According to r²SCAN+D3(BJ), Ta2Se in P4/nmm (+0.8% uniaxial strain along [100]) has a near-Fermi-level density of states (DOS, window half-width ≈ 0.2 eV) of 0.591 states/eV per atom, an elastic strain energy of 0.724 meV/atom and a uniaxial normal stress (compression negative) of 1.566 GPa.
According to r²SCAN+rVV10, ZrTiSi2 in Pmn21, orthorhombic has a near-Fermi-level density of states (DOS, window half-width ≈ 0.2 eV) of 0.270 states/eV per atom.
According to HISS, NbRuIrCo in Pmmm, orthorhombic (under 4.5 GPa pressure) has a near-Fermi-level density of states (DOS, window half-width ≈ 0.2 eV) of 0.401 states/eV per atom and a ⟨v_F⟩ of 6.675 10⁵ m/s.
At the BLYP level, SrCu2 in I41/amd, tetragonal shows a near-Fermi-level density of states (DOS, window half-width ≈ 0.2 eV) of 0.413 states/eV per atom.
At the DFT-LDA level, Pd6Ge2Si in P-6, hexagonal shows a near-Fermi-level density of states (DOS, window half-width ≈ 0.2 eV) of 0.202 states/eV per atom.
At the r²SCAN+SOC level, LuCu4In in F-43m, cubic (biaxial ε_∥ = +3.6%, (001) plane) shows a near-Fermi-level density of states (DOS, window half-width ≈ 0.2 eV) of 0.108 states/eV per atom, an elastic strain energy of 22.05 meV/atom and a mean biaxial stress (tension positive) of 6.157 GPa.
At the MS-PBEl level, NbRh3Al2 in P4/mmm, tetragonal (in the NbRh3Ga2 lattice) shows a near-Fermi-level density of states (DOS, window half-width ≈ 0.2 eV) of 0.318 states/eV per atom.
According to HSE, CuAl6 in C2/m has a near-Fermi-level density of states (DOS, window half-width ≈ 0.2 eV) of 0.336 states/eV per atom.